First-principles data

Task: estimate the PBE+D3(BJ) result for monoclinic InSe.
Answer: average layer spacing d_avg 4.211 Å

Task: estimate the rev-vdW-DF2 result for PbGeS3 (P21/c).
Answer: average layer spacing d_avg 6.991 Å

Q: What does rev-vdW-DF2 give for CdSnCl4 (C2/m)?
A: The average layer spacing d_avg is 5.694 Å.

Q: What does PBE+D3(BJ) give for monoclinic AgInCl₄ (C2/m)?
A: The average layer spacing d_avg is 5.786 Å.

Q: What does rev-vdW-DF2 give for monoclinic CoNiI₄ (C2/m)?
A: The average layer spacing d_avg is 6.399 Å.

Task: estimate the PBE+D3(BJ) result for monoclinic PdNb₂S₆ (C2/m).
Answer: average layer spacing d_avg 5.674 Å

Q: What does PBE+D3(BJ) give for monoclinic Hf₂TiS₆ (C2/m)?
A: The average layer spacing d_avg is 5.692 Å.

Task: estimate the PBE+D3(BJ) result for monoclinic MoReS₂Te₂ (Cm).
Answer: average layer spacing d_avg 6.372 Å

Task: estimate the PBE+D3(BJ) result for monoclinic NbWS₄ (Pm).
Answer: average layer spacing d_avg 5.909 Å

Q: What does rev-vdW-DF2 give for monoclinic WMoSe₂Te₂ (Cm)?
A: The average layer spacing d_avg is 6.863 Å.

Task: estimate the PBE+D3(BJ) result for SnPtS2Se2 (C2/m).
Answer: average layer spacing d_avg 5.319 Å

Q: What does rev-vdW-DF2 give for Ge4SSeTe2 (Pm)?
A: The average layer spacing d_avg is 11.47 Å.

Task: estimate the PBE+D3(BJ) result for monoclinic TiSnS₂Se₂ (P2/m).
Answer: average layer spacing d_avg 5.783 Å

Task: estimate the PBE+D3(BJ) result for monoclinic Mo₂SeTe₃ (Pm).
Answer: average layer spacing d_avg 13.06 Å

Q: What does rev-vdW-DF2 give for monoclinic Sn₂Ge₂Se₃Te (Pm)?
A: The average layer spacing d_avg is 11.84 Å.

Q: What does r²SCAN+D3(BJ) give for monoclinic Sn₂S₃Se (C2/m)?
A: The average layer spacing d_avg is 6.023 Å.

Q: What does PBE+D3(BJ) give for monoclinic Li₃AlGa₂S₆ (C2)?
A: The average layer spacing d_avg is 4.897 Å.

Task: estimate the PBE+D3(BJ) result for monoclinic TiSnSe₄ (P2/m).
Answer: average layer spacing d_avg 5.812 Å

Task: estimate the PBE+D3(BJ) result for monoclinic In₂TeSe (Cm).
Answer: average layer spacing d_avg 8.527 Å

Q: What does PBE+D3(BJ) give for monoclinic MoSeTe (Pm)?
A: The average layer spacing d_avg is 6.719 Å.

Task: estimate the r²SCAN+D3(BJ) result for Hf2SSe3 (Pm).
Answer: average layer spacing d_avg 6.139 Å

Q: What does rVV10 give for monoclinic SnPtSe₄ (P2/m)?
A: The average layer spacing d_avg is 5.566 Å.

Task: estimate the PBE+D3(BJ) result for monoclinic Mo₃SeS₅ (Cm).
Answer: average layer spacing d_avg 6.052 Å

Q: What does PBE+D3(BJ) give for monoclinic HfZrO₄ (C2/m)?
A: The average layer spacing d_avg is 4.606 Å.

Q: What does rVV10 give for monoclinic W₂MoS₆ (Cm)?
A: The average layer spacing d_avg is 6.202 Å.

Q: What does PBE+D3(BJ) give for Sn2SSe3 (C2/m)?
A: The average layer spacing d_avg is 5.978 Å.

Q: What does PBE+D3(BJ) give for monoclinic HfZrS₄ (C2/m)?
A: The average layer spacing d_avg is 5.730 Å.

Task: estimate the PBE+D3(BJ) result for HfTaSe4 (C2/m).
Answer: average layer spacing d_avg 6.096 Å

Task: estimate the r²SCAN+D3(BJ) result for InTeI (P21/c).
Answer: average layer spacing d_avg 6.986 Å

Task: estimate the PBE+D3(BJ) result for monoclinic In₂GaSe₃ (Cm).
Answer: average layer spacing d_avg 8.225 Å

Task: estimate the PBE+D3(BJ) result for NbWS3Se (Cm).
Answer: average layer spacing d_avg 6.084 Å

Q: What does PBE+D3(BJ) give for monoclinic Bi₂Sb₄Se₆Te₃ (C2/m)?
A: The average layer spacing d_avg is 9.588 Å.